DFT results

1. a Ga vacancy near the interface of pseudomorphic Al0.5Ga0.5N on GaN(0001), 1.0 Å into the GaN from interface 1, the Ga face, (0001), of GaN against Al0.5Ga0.5N, at a site bonded to 4 N: r²SCAN (remark: one site in one model; a broken-symmetry spin state; the same calculation in HSE06 missed its lab check) effective Hubbard correlation energy U of the defect at charge 0 0.90 eV
2. O vacancy close to the o-HfO2(100)/a-Al2O3 heterointerface, 5.8 Å into orthorhombic HfO2 from interface 2, site bonded to 3 Hf: TASK (remark: one site in one model; the same calculation in HSE06 missed its lab check) effective Hubbard correlation energy U of the defect at charge +1 0.52 eV, effective Hubbard correlation energy U of the defect at charge 0 1.28 eV, effective Hubbard correlation energy U of the defect at charge -1 -0.05 eV